Task: estimate the DFT (LDA) result for ZrRu2N (space group P4/nmm) (on the lattice of ZrNb2N).
Answer: density of states within about 0.2 eV of the Fermi energy 1.115 states/eV per atom, spin polarization near the Fermi level 14.48 % and largest atomic spin magnetic moment 0.195 μB

Q: What does WC give for Mg$_4$S$_2$SeTe (space group P3m1)?
A: The computed band gap E$_g$ is 1.4 eV.

Task: estimate the HSE06+D3(BJ) result for C10H18Br2N4S2Sn (space group P-1) (at 2 GPa).
Answer: computed E$_g$^dir 4.569 eV

Task: estimate the PBEsol+D3 result for C$_2$H$_9$N$_4$Se$_4$P (space group Cc).
Answer: hole effective mass m$_h$* harmonically averaged over directions 3.453 m₀

Task: estimate the DFT-HSE06 result for GeSn4S7Se3 (space group P3m1).
Answer: computed band gap E$_g$ 0.7 eV

Task: estimate the SCAN+rVV10 result for NbWZr$_2$S$_8$ (space group P3m1) (under 0.5 GPa).
Answer: density of states within about 0.4 eV of the Fermi energy 0.318 states/eV per atom

Task: estimate the BEEF-vdW result for GaAl4N2P3 (space group R3m).
Answer: volume 17 Å^3/atom

Task: estimate the DFT-r2SCAN result for K2MoOCl5 (space group I4mm) (-3% uniaxial strain along [100]).
Answer: hole effective mass m$_h$* harmonically averaged over directions 2.024 m₀, largest atomic spin magnetic moment 0.875 μB, elastic strain energy 1.968 meV per atom and tension-positive uniaxial stress -0.790 GPa

Q: What does SevenNet-l3i5 (machine-learned potential) give for SrMgNi$_4$Sn$_2$ (space group R$\bar{3}$m)?
A: The volume is 18 Å^3/atom.

Task: estimate the optB86b-vdW result for Nb6ON5 (space group I4/mmm).
Answer: density of states within about 0.4 eV of the Fermi energy 0.578 states/eV per atom

Q: What does TM give for RuAsTe (space group P2$_1$) (remark: doubtful: it includes the strain energy of another functional's geometry)?
A: The formation energy is -0.4 eV per atom.

Task: estimate the DFT-r2SCAN result for Mg$_2$AsN$_3$ (space group Cmc2$_1$).
Answer: hole effective mass m$_h$* harmonically averaged over directions 1.310 m₀ and median of the optical transition energies 8.502 eV

Task: estimate the AM05 result for NiPt3Si8 (space group Pm-3m) (+2.4% biaxial strain in the (110) plane, other dimensions held) (remark: doubtful).
Answer: elastic strain energy 17.15 meV per atom

Task: estimate the DFT (LDA) result for Ti$_6$ZnSn (space group P4/mmm) (-1% uniaxial deformation along [001]).
Answer: computed band gap E$_g$ 0.0 eV

Q: What does DFT-r2SCAN give for Sr3Ge2O7 (space group I4/mmm) (+3% uniaxial strain along [110], other dimensions held)?
A: The mean nearest-neighbour distance is 2.083 Å, the minimum first-shell distance around O is 1.885 Å and the distance from O to its farthest first-shell neighbor is 1.943 Å.

Task: estimate the DFT-PBEsol result for Nb3Co3Ge2Si (space group P-62m).
Answer: magnetic moment 0.2 μB per atom

Task: estimate the DFT-r2SCAN result for Ta$_4$Pd (space group I4/m).
Answer: a-axis length 7.179 Å, lattice parameter c 3.381 Å, mass density 15.82 g/cc, mean nearest-neighbour distance 2.815 Å, minimum first-shell distance around Ta 2.807 Å and distance from Ta to its farthest first-shell neighbor 3.381 Å

Q: What does DFT-r2SCAN give for In$_4$GaAsSb$_4$ (space group Imm2) (-1.6% biaxial strain parallel to (001))?
A: The volume is 32 Å^3/atom.

Q: What does vdW-DF-cx give for Ga2B2N3As (space group P3m1)?
A: The density of states within about 0.2 eV of the Fermi energy is 0.219 states/eV per atom.

Q: What does PBEsol+D3(BJ) give for Ga5Al3TeSe7 (space group P3m1) (at 6 GPa) (remark: doubtful: the gap is so narrow that the bands may be crossed or inverted)?
A: The computed band gap E$_g$ is 0.1 eV.

Q: What does DFT (LDA) give for FePd$_2$Pt$_5$ (space group I4/mmm) (under 1.5 GPa)?
A: The magnetic moment is 0.6 μB per atom.

Q: What does SevenNet-0 (machine-learned potential) give for Mg$_3$Pt$_3$Zn$_2$ (space group Immm) (+0.5% biaxial strain parallel to (001))?
A: The elastic strain energy is 0.287 meV per atom and the mean in-plane stress (negative in compression) is 0.579 GPa.

Q: What does HSE12s give for ScZnAlSn (space group Pmmm)?
A: The volume is 19 Å^3/atom.

Q: What does rVV10 give for C$_2$H$_6$Hg (space group P2$_1$/c) (+2.25% shear deformation between [001] and [010])?
A: The elastic strain energy is 0.108 meV per atom and the σ$_{shear}$ is 0.158 GPa.